DFT results

PbGeO3 (Pmmn) by HSE06 → onset of strong absorption (10 per μm) 4.578 eV, reflectance at 589 nm 14.57 %, refractive index at 589 nm 2.235, extinction coefficient at 589 nm 0.000, refractive index at 193 nm 2.156, extinction coefficient at 193 nm 1.014 [measured: PbGeO3 (phase not stated): refractive index = 2.042 (mean index)]
IrSnTe (P21/c, monoclinic) by mTASK → onset of strong absorption (10 per μm) 1.440 eV, reflectance at 589 nm 44.14 %, refractive index at 589 nm 4.463, extinction coefficient at 589 nm 1.454, refractive index at 193 nm 1.643, extinction coefficient at 193 nm 2.529
Ga2SiSe (I-42d, tetragonal) by SCAN0 → onset of strong absorption (10 per μm) 3.094 eV, reflectance at 589 nm 28.53 %, refractive index at 589 nm 3.293, extinction coefficient at 589 nm 0.000, refractive index at 193 nm 2.238, extinction coefficient at 193 nm 2.889
Y2ZnSnO6 (C2/m), at 2.5 GPa by DD-RSH-CAM → onset of strong absorption (10 per μm) 7.286 eV, reflectance at 589 nm 9.390 %, refractive index at 589 nm 1.884, extinction coefficient at 589 nm 0.000, refractive index at 193 nm 2.218, extinction coefficient at 193 nm 0.023